Q: What does RPBE//rev-vdW-DF2 give for C2H2* → 2 CH* over Al–Co-terminated CoAl(110) bearing 7.7 Al(CH3) per nm² (slab area 0.91 × 10⁻¹⁴ cm² per cell) (remark: not checked against measurements; may include the slab's own magnetism)?
A: The surface reaction energy ΔE, each adsorbate in its own cell is 0.10 eV.

Q: What does r²SCAN+rVV10//rev-vdW-DF2 give for H2O(ads) → OH(ads) + H(ads) on Si-terminated IrSi(011), axes b < a < c, at an Si precoverage of 15.3 nm⁻² (slab area 1.57 × 10⁻¹⁴ cm² per cell) (remark: not checked against measurements; the surface itself rearranges; the layer is metastable)?
A: The surface reaction energy ΔE, each adsorbate in its own cell is -1.99 eV.

Q: What does RPBE//r²SCAN+rVV10 give for the etch step *OH + *OH → *O + H2O(g) (H2O forming from OH and a neighbouring OH; once the site has reacted with 2 HCl) on bare monoclinic ZrO2(001) (1.07 nm² cell) (remark: not checked against measurements; the initial surface may have a lower form; the product is barely a minimum; the surface is metastable, as it has a lower form)?
A: The ΔE_rxn to the adsorbed (pre-desorption) products is 1.07 eV.

Q: What does r²SCAN on r²SCAN+rVV10 geometries give for the reaction As-As + HCl → As-Cl + H-As of one molecule with one As-As bond in As2Se3 in non-crystalline form (at one typical 2.5 Å bond, attacked As bonded to 2 Se and 1 As, leaving As bonded to 2 Se and 1 As at 89° and 101° to the bond) (remark: the same calculation in r2SCAN+rVV10 missed its lab check on reaction energies; a learned potential made the glass)?
A: The ΔrE relative to the infinitely separated molecule and glass, negative if exoergic is 0.65 eV.

Q: What does RPBE//rev-vdW-DF2 give for N2O* → NO* + N* on Mo(110) precovered with 2.7 CH2CHCH2/nm² (slab area 1.12 × 10⁻¹⁴ cm² per cell) (remark: not checked against measurements; an adsorbed state may be short-lived; it may split as it lands)?
A: The surface reaction energy ΔE, each adsorbate in its own cell is -1.79 eV.

Q: What does r²SCAN+rVV10//rev-vdW-DF2 give for the reaction CHC(O)CC(O)O* + O* → CC(O)CC(O)O* + OH* on the Ir(100) surface (remark: not checked against measurements)?
A: The surface reaction energy ΔE, each adsorbate in its own cell is 0.13 eV.

Q: What does rev-vdW-DF2 give for dissociation of adsorbed CH2CCHNCH into adsorbed CH2CCHN and CH on the (101) surface of θ-CuAl2, Al/Cu-terminated (remark: not checked against measurements; the surface itself rearranges)?
A: The surface reaction energy ΔE, each adsorbate in its own cell is -0.28 eV.

Q: What does optB88-vdW//rev-vdW-DF2 give for dissociation of adsorbed AlClF2 into AlF2* and Cl* on Al-terminated Ni2Al3(10-11) (remark: this method puts whole depositions too far uphill)?
A: The surface reaction energy ΔE, each adsorbate in its own cell is 0.22 eV.

Q: What does r²SCAN+rVV10//rev-vdW-DF2 give for the reaction CH2N* → CH2* + N* on Sc/Si-terminated ScSi(010) (axes c < a < b) (remark: not checked against measurements)?
A: The surface reaction energy ΔE, each adsorbate in its own cell is 0.15 eV.

Task: estimate the HSE06-D3(BJ)//r²SCAN+rVV10 result for the reaction Si2H5* + H* → SiH2* + SiH4(g) (elimination from an adsorbed fragment; the group's SiH3 leaves with the other site's H, and its Si atom bonds to that site) at the two atoms of one dimer (Ge-Si2H5 and Ge-H) on otherwise H-terminated Ge(001)-(2×1) (slab model with a 2.56 nm² lateral cell) (remark: not checked against measurements).
Answer: E_rxn to fully separated products 1.33 eV, reaction energy with products still adsorbed 0.97 eV and desorption energy of the gaseous product 0.36 eV

Task: estimate the r²SCAN+rVV10 result for the etch step H(g) → H (on the site's neighbour N), with the surface's Si-N parted (the first reaction of H• near the Si-N back bond of (*N)2SiF2; once the site has reacted with 1 HF) on amorphous Si3N4 with 4.3 F and 4.3 NH per nm² (near the site: one N that starts bonded to Si at 1.72, Si at 1.74 and Si at 1.77 Å, 1.16 nm² cell) (remark: not checked against measurements; its edge-sharing tetrahedra may be unusually reactive; one patch of a glass that a learned potential made; one site of one small amorphous model; the surface is metastable, as it has a lower form).
Answer: ΔE (separated reactants → product) -0.27 eV

Q: What does r²SCAN+rVV10//rev-vdW-DF2 give for H2O* → OH* + H* on Ru(0001) precovered with 2.0 CH2CHCHCH2/nm² (slab area 1.02 × 10⁻¹⁴ cm² per cell) (remark: not checked against measurements)?
A: The surface reaction energy ΔE, each adsorbate in its own cell is -0.67 eV.

Task: estimate the rev-vdW-DF2 result for the reaction Hf(NH2)CpCl2* → HfCpCl2* + NH2* on Hf/N-terminated HfN(100) (remark: this method puts whole depositions too far uphill).
Answer: surface reaction energy ΔE, each adsorbate in its own cell 0.68 eV

Q: What does RPBE//rev-vdW-DF2 give for CH2CHCH(CH2)O(a) → CH2CCH(CH2)O(a) + H(a) on the Rh(100) facet (remark: not checked against measurements)?
A: The surface reaction energy ΔE, each adsorbate in its own cell is 0.33 eV.

Q: What does r²SCAN+rVV10//rev-vdW-DF2 give for Al(CH3)3* → Al(CH3)2* + CH3* on the Al/Rh-terminated RhAl(110) surface with 15.8 preadsorbed Al atoms/nm² (slab area 1.01 × 10⁻¹⁴ cm² per cell) (remark: this method puts whole depositions too far uphill; the surface itself rearranges)?
A: The surface reaction energy ΔE, each adsorbate in its own cell is -0.11 eV.

Task: estimate the r²SCAN+rVV10//rev-vdW-DF2 result for AlH2I* → AlHI* + H*, Al/Cu-terminated η2-CuAl(001), axes b < c < a (remark: this method puts whole depositions too far uphill).
Answer: surface reaction energy ΔE, each adsorbate in its own cell 0.21 eV

Q: What does rev-vdW-DF2//r²SCAN+rVV10 give for the ligand transfer F* + TiCl4 → Cl* + TiFCl3, which hands Cl to a top Ga atom (originally bonded to 5 F) on amorphous GaF3 (a-GaF3) (periodic surface cell, 1.39 nm² in area) (remark: not checked against measurements; one site of one small amorphous model)?
A: The ΔE_rxn (separated reactants → separated products) is -0.59 eV, the reaction energy with products still adsorbed, relative to the separated reactants is -0.94 eV and the product desorption energy is 0.35 eV.

Task: estimate the rev-vdW-DF2 result for the reaction SiH3CH3* → SiH2CH3* + H* on Si-terminated tetragonal MoSi2(112) precovered with 5.6 I per nm² (1.24 nm² cell) (remark: not checked against measurements; the surface itself rearranges; the layer rearranges into a higher form than its reference, and a lower one may exist; the search may have missed a lower arrangement of the layer).
Answer: surface reaction energy ΔE, each adsorbate in its own cell 0.12 eV

Task: estimate the RPBE//rev-vdW-DF2 result for the reaction AlCpI2* → AlCpI* + I* on Al-terminated D023-ZrAl3(110) (remark: this method puts whole depositions too far uphill).
Answer: surface reaction energy ΔE, each adsorbate in its own cell -0.44 eV

Task: estimate the r²SCAN on r²SCAN+rVV10 geometries result for the reaction Si-C + HCl → Si-Cl + H-C of one molecule with one Si-C bond in amorphous silicon oxycarbide with 9% C and no H (modelled as Si42C10O64) (lowest found in a search over such bonds) (remark: the same calculation in r2SCAN+rVV10 missed its lab check on reaction energies; the glass is a bond-switching model).
Answer: ΔrE relative to the infinitely separated molecule and glass, negative if exoergic -1.60 eV

Task: estimate the r²SCAN+rVV10 result for the reaction O-Ti(NMe2)3* → O-Ti(NMe2)(NMeCH2)* + HNMe2 (hydrogen transfer between ligands; following O-H* + Ti(NMe2)4 → O-Ti(NMe2)3* + HNMe2; the grafted Ti is bonded to one O of the surface) on hydroxylated anatase TiO2(001), with 4.7 terminal OH per nm² (1.28 nm² cell) (remark: not checked against measurements; the starting surface has a lower form).
Answer: E_rxn to fully separated products 2.51 eV, reaction energy to separated products at the most favourable site found 1.67 eV, reaction energy with products still adsorbed 1.01 eV and desorption energy of the gaseous product 1.50 eV

Q: What does ωB97M-V//r²SCAN+rVV10 give for the ligand transfer F* + HCOOH → HCOO* + HF, which hands HCOO to a top In atom (originally bonded to 6 F) on InF3(01-12) (1.17 nm² cell) (remark: not checked against measurements; the product has a lower form)?
A: The ΔE_rxn (separated reactants → separated products) is 0.06 eV and the product desorption energy is 0.41 eV.

Task: estimate the r²SCAN+rVV10 result for the ligand transfer F* + SiCl2(CH3)2 → Cl* + SiFCl(CH3)2, which hands Cl to a top Mg atom (originally bonded to 5 F) on MgF2 surface with (110) orientation (periodic surface cell, 1.58 nm² in area) (remark: not checked against measurements; the ligand ends on another atom).
Answer: reaction energy from the most strongly bound state found to the separated products 1.40 eV

Q: What does rev-vdW-DF2 give for Si3H8* → SiH3SiH2* + SiH3* on Mo3Si(110) with Si termination and a CO precoverage of 3.0 per nm² (slab area 1.35 × 10⁻¹⁴ cm² per cell) (remark: not checked against measurements; it may split as it lands; an adsorbate has partly split)?
A: The surface reaction energy ΔE, each adsorbate in its own cell is -1.06 eV.

Task: estimate the r²SCAN on r²SCAN+rVV10 geometries result for the reaction Si-O + HF → Si-F + H-O of one molecule with one Si-O bond in La2Si2O7 in non-crystalline form (lowest located in a site search for this bond type) (remark: the same calculation in r2SCAN+rVV10 missed its lab check on reaction energies; a learned potential made the glass; the search is unsure in glasses with a metal).
Answer: ΔrE relative to the infinitely separated molecule and glass, negative if exoergic -1.17 eV

Q: What does r²SCAN+rVV10 give for the etch step (*F)2(*O)(*OH)2AlF → the surface without it + AlF3(g) (AlF3 leaving; once the site has reacted with 3 HF) on Al2O3(1-102) (α phase, clean surface) (simulation box with 1.22 nm² in-plane area) (remark: not checked against measurements; other bonds change too)?
A: The energy change on reaction to the separated products is 4.09 eV and the desorption energy of the gas-phase product is 3.68 eV.

Task: estimate the rev-vdW-DF2//r²SCAN+rVV10 result for the reaction CH3* + H* → CH4(g) (recombinative desorption) at neighbouring atoms of two dimers in one row (Ge-CH3 and Sn-H) on otherwise H-terminated Ge(001)-(2×1) (slab model with a 2.56 nm² lateral cell) (remark: not checked against measurements).
Answer: E_rxn to fully separated products 0.47 eV, reaction energy with products still adsorbed 0.33 eV and desorption energy of the gaseous product 0.14 eV

Q: What does rev-vdW-DF2 give for the reaction Al(CH3)3* → Al(CH3)2* + CH3* on Al-terminated RuAl(100) precovered with 5.6 Cl per nm² (1.07 nm² cell) (remark: this method puts whole depositions too far uphill; the search may have missed a lower arrangement of the layer)?
A: The surface reaction energy ΔE, each adsorbate in its own cell is -0.14 eV.

Q: What does rev-vdW-DF2 on r²SCAN+rVV10 geometries give for the reaction C=C + NH3 → C(NH2)-CH of one molecule with one C=C bond in a-C:H with a hydrogen content of 36 at.% (simulation cell C96H54) (at one 1.36 Å bond picked for a low transition state, with the attacked C bonded to 3 C, and the double bond's other C to 3 C at angles of 117° and 124° to the bond) (remark: the same calculation in r2SCAN+rVV10 missed its lab check on reaction energies; the glass is a bond-switching model)?
A: The ΔrE relative to the infinitely separated molecule and glass, negative if exoergic is -0.25 eV.

Task: estimate the r²SCAN+rVV10//rev-vdW-DF2 result for the reaction cyclo[C(CH2CH3)(SiI2)CHCHCHCH]* → cyclo[C(CH2CH3)(SiI)CHCHCHCH]* + I* on Ni/Si-terminated NiSi(010) (axes b < a < c) (remark: not checked against measurements).
Answer: surface reaction energy ΔE, each adsorbate in its own cell -0.41 eV

Task: estimate the HSE06-D3(BJ)//r²SCAN+rVV10 with a CCSD(T) cluster correction result for the reaction O-H* + O-SiH2(NEt2)* → (O)2SiH2* + HNEt2 (later ligand exchange; following O-H* + SiH2(NEt2)2 → O-SiH2(NEt2)* + HNEt2; the grafted Si is bonded to one O of the surface) on α-cristobalite SiO2(101) with a single-silanol density of 4.9 nm⁻² (simulation box cross-sectional area: 1.63 nm2) (remark: not checked against measurements).
Answer: energy of the separated products relative to the initial state 0.20 eV, ΔE_rxn to the adsorbed products, prior to product desorption -0.07 eV and desorption energy of the gas-phase product 0.27 eV

Q: What does r²SCAN+rVV10//rev-vdW-DF2 give for the reaction MoCp2* + H* → Mo(Cp)* + CpH* on Si-terminated Mo5Si3(110) (remark: this method puts whole depositions too far uphill)?
A: The surface reaction energy ΔE, each adsorbate in its own cell is -0.91 eV.